Computed values

crystal & space group & system & functional & remark & result \\
\hline
YbNi4Cd & F-43m & (110) surface, ending in half a plane of Ni over YbNi2Cd & r2SCAN & - & E$_{surf}$ 1.82 J m⁻² \\
CuInTiS$_4$ & Imma, No. 74 & (001) face, outermost layer a half-occupied layer of Cu, subsurface 2 S and, on the other side, outermost layer a half-occupied layer of Cu, subsurface Ti$_2$S$_4$ & r2SCAN & - & mean surface energy γ 0.51 J m⁻²; mean surface stress (f$_{xx}$ + f$_{yy}$)/2 (tension positive) 0.3 N/m \\
Cu4SnP10 & R3m & interstitial H & r2SCAN with HSE06 band edges & - & zero-phonon line for hole capture in charge state 0 0.77 eV; relaxation energy for hole capture in charge state 0 0.14 eV; E$_{em}$ (radiative h⁺ capture, initial charge 0) 0.63 eV; free-to-bound emission linewidth at 300 K (hole capture in charge state 0) 0.20 eV \\
Bi$_6$TeO$_{12}$ & R$\bar{3}$, No. 148 & (14$\bar{5}$0) face, outermost layer 2 Bi (out of Bi$_6$TeO$_4$), subsurface 2 O, 2 O, Bi$_4$TeO$_4$ (out of Bi$_6$TeO$_4$) and 2 O & r2SCAN & - & surface relaxation Δz of the outer Bi atoms (relative to the slab center, outward positive) -0.15 angstrom \\
FeMoN$_2$ & P6$_3$/mmc, No. 194 & (0001) face, outermost layer a half-occupied layer of Fe, subsurface N & r2SCAN & - & work function φ 3.55 eV \\
KNaNdTaO5 & P4/nmm & interstitial H, in the growth that favours it most & r2SCAN with HSE06 band edges & further charges may be stable & formation energy (charge +1, Fermi level at VBM) -1.71 eV; formation energy (charge -1, Fermi level at VBM) 4.63 eV \\
ZrFe$_2$Zn$_{20}$ & Fd$\bar{3}$m, No. 227 & (100) face, outermost layer a half-occupied layer of Fe$_2$Zn$_2$, subsurface Zn & r2SCAN & - & isotropic surface stress f (tensile positive) 1.0 N/m \\
LiMg2InSe4 & Pmn21 & Mg on In's site & r2SCAN+rVV10 with HSE06 band edges & further charges may be stable & charge-state transition level (0/-1) referenced to the VBM 0.82 eV; charge-state transition level (0/-1) under the CBM 2.28 eV \\